{"compound": "(0001)-oriented Pb2Mo surface", "space_group": "P6_222", "system": "15.1 Å thick film", "method": "GGA-PBE", "E_vac − E_F [eV]": 4.05}
{"compound": "ZrSeTe", "space_group": "P3m1", "system": "2D sheet, layer count 2", "method": "PBE+D3(BJ)", "remark": "doubtful", "E_vac − E_F [eV]": 4.87}
{"compound": "(110)-oriented MoTiSi4 surface", "space_group": "F222", "system": "6.1 Å thick film", "method": "RPBE", "E_vac − E_F [eV]": 4.14}
{"compound": "NiCuIn", "space_group": "P3m1", "system": "(11-20) surface, 6.3 Å film", "method": "GGA-PBE", "E_vac − E_F [eV]": 4.37}
{"compound": "(100)-oriented NiPdGe2 surface", "space_group": "Pmn2_1", "system": "7.0 Å thick film", "method": "GGA-PBE", "E_vac − E_F [eV]": 4.52}
{"compound": "(110)-oriented γ-AlTi surface", "space_group": "P4/mmm", "system": "8.0 Å thick film", "method": "GGA-PBEsol", "E_vac − E_F [eV]": 4.13}
{"compound": "(100)-oriented Nb2CN surface", "space_group": "Imm2", "system": "8.9 Å thick film", "method": "GGA-PBEsol", "E_vac − E_F [eV]": 4.00}
{"compound": "BiAlS3", "space_group": "P3m1", "system": "sheet, 3 layers", "method": "LDA", "remark": "doubtful", "E_vac − E_F [eV]": 3.84}
{"compound": "BP", "system": "slab cut parallel to the (110) plane, about 10 Å thick, with antimony in place of the outermost phosphorus", "method": "GGA-PBEsol", "E_vac − E_F [eV]": 4.05}
{"compound": "(11-20)-oriented NbCrC2 surface", "space_group": "P-6m2", "system": "8.7 Å thick film", "method": "GGA-PBE", "remark": "doubtful", "E_vac − E_F [eV]": 3.78}
{"compound": "(001)-oriented Mo2WSi6 surface", "space_group": "C222", "system": "19.7 Å thick film", "method": "GGA-PBE", "E_vac − E_F [eV]": 4.19}
{"compound": "(001)-oriented ordered W0.5Mo0.5 surface", "space_group": "Imma", "system": "9.0 Å thick film", "method": "GGA-PBEsol", "E_vac − E_F [eV]": 4.81}